With LDA, we obtain for ordered Ta₀.₈Nb₀.₂C in R3̄m, #166 a lattice constant a of 3.123 Å and a unit-cell edge length c of 38.24 Å. With PBEsol, we obtain for AlB2-type titanium diboride a lattice constant a of 3.019 Å, a unit-cell edge length c of 3.189 Å, a density of 4.584 g cm⁻³, a mean nearest-neighbour distance of 1.949 Å and an average distance between Ti and its 12 nearest neighbours of 2.362 Å. When it is measured, a = 3.03, c = 3.22 Å (hexagonal) and the density is 4.5 g/cm³ (hexagonal, hP3). Calculations on HfZrO4 in I-4m2 with PBEsol yield a lattice constant a of 3.991 Å, a unit-cell edge length c of 10.59 Å, a density of 6.570 g cm⁻³, a mean nearest-neighbour distance of 2.060 Å and an average distance between Hf and its 6 nearest neighbours of 2.079 Å. With PBE, we obtain for NiAs-type nickel(II) sulfide a lattice constant a of 3.450 Å, a unit-cell edge length c of 5.191 Å, a density of 5.634 g cm⁻³, a mean nearest-neighbour distance of 2.377 Å and a shortest interatomic distance of 2.377 Å. In the lab, it shows a = 3.44, c = 5.34 Å (NiAs type, composition may deviate from nominal) and a density of 5.5 g/cm³ (NiAs type).